First-principles data

According to r2SCAN on HSE06 geometries, a defect pair of a Cl-for-O substitution and a Sc-for-Zr substitution (Cl(O)–Sc(Zr)) in monoclinic ZrO2 (charge -1, spin 1/2, on the O site with 3 Zr at a mean 2.09 Å, about C1 symmetry, nucleus: Zr with 6 O at 2.11 to 2.28 Å and 1 Cl at 2.44 Å, with the most spin) (remark: not checked against measurements) has a ⁹¹Zr nuclear quadrupole coupling constant (NQCC) of -19.3 MHz.

According to r2SCAN on HSE06 geometries, a defect pair of a W-for-Hf substitution and an O vacancy (W(Hf)–V(O)) in ZrHfO4 [Pc] (polar orthorhombic phase, Hf and Zr in alternate (001) planes, charge +1, spin 1/2, on the O site with 2 Hf and 2 Zr at a mean 2.19 Å, about C1 symmetry, nucleus: Zr with 7 O at 2.02 to 2.27 Å, 3.44 Å from the atom with the most spin) (remark: not checked against measurements; the sign means little, as η is near 1) has a ⁹¹Zr nuclear quadrupole coupling constant (NQCC) of -20.0 MHz.